Computed values

Task: estimate the r2SCAN+SOC result for AgAuZr₂ (P4mm).
Answer: density of states within about 0.2 eV of the Fermi level 0.521 states/eV per atom and mean Fermi velocity 4.815 10⁵ m/s

Q: What does r²SCAN give for a neutral Hf vacancy (site 2 of 2) in HfTaNbN3 (P3m1) (48-atom cell, from the pure elements)?
A: The formation energy is 1.32 eV.

Q: What does HSE06 give for a neutral sulfur monovacancy in AlAgGeS₄ (I4̄) (35 atoms/cell)?
A: The computed widest gap near the Fermi level is 3.033 eV and the computed gap between filled and empty levels is 3.033 eV.

Task: estimate the r²SCAN result for V₂AgLi₃K₂O₈ (P4̄).
Answer: energy of mixing from KAg2VO4 and KLi2VO4 in the I-42m structure -2.658 meV/atom